First-principles data

orthorhombic ZnCd₅STe₅ (space group Pmm2, No. 25), neutral Cd vacancy defect (site 3 of 5), calculated in a cell of 24 atoms by SG4 => calculated width of the largest electronic gap close to EF 0.972 eV, calculated gap between the highest occupied and lowest unoccupied levels 0.972 eV
monoclinic TaInOBr₄ (space group C2, No. 5), two-dimensional structure, thickness 1 layer by rVV10 => cleaving energy 0.30 J/m2
TaWMoSe6 (space group Cm) by rVV10 => formation energy from the elements -0.59 eV per atom
rhombohedral AuCrTe₂ (gold chromium telluride) (space group R3̄m, No. 166) by r2SCAN+rVV10 => near-Fermi-level density of states (DOS, window half-width ≈ 0.2 eV) 0.096 states/eV per atom, spin polarisation of the electronic states near the Fermi level 85.21 %, maximum atom-resolved spin moment 3.250 Bohr magnetons
Pt2S3 (space group R-3m), neutral S vacancy (site 2 of 3), 30-atom cell, S-rich by rVV10 => formation energy E_f 1.97 eV
cubic intermetallic CrIr₃(1 1 1) (space group Pm3̄m, No. 221), t_film = 8.7 Å by LDA (VWN) => near-Fermi-level density of states (DOS, window half-width ≈ 0.2 eV) 1.101 states/eV per atom, spin polarisation of the electronic states near the Fermi level 16.64 %, maximum atom-resolved spin moment 1.297 Bohr magnetons
tetragonal Zn₂CdSTe₂ (space group I4̄m2, No. 119) by M08-HX => calculated width of the largest electronic gap close to EF 4.105 eV, calculated gap between the highest occupied and lowest unoccupied levels 4.105 eV
Ba2SrCaS4 (space group P2/m) by r²SCAN (remark: doubtful) => conduction-band effective mass 0.45 m_0
La2Pt4CuSi3 (space group C222), neutral Si vacancy (5-fold site), 40-atom cell by HSE => near-Fermi-level density of states (DOS, window half-width ≈ 0.4 eV) 0.398 states/eV per atom
tetragonal SrRhPdP₂ (strontium rhodium palladium phosphide) (space group I4̄m2, No. 119), (1 0 0) surface plane, t_film = 8.3 Å by r²SCAN => γ_surf 0.88 J/m2
Nb₂Se₃ (niobium selenide), two-dimensional structure by HSE (remark: doubtful) => vacuum work function 5.31 eV
monoclinic Al₂GaPSb₂(0 1 0) (space group Cm, No. 8), t_film = 10.5 Å by GGA-PBEsol => CBM depth below vacuum 4.40 eV